First-principles data

formula	space group	method	avg. distance from Rb to its 2 NNs [Å]
CsRbPdBiAs	Amm2	PBE	3.508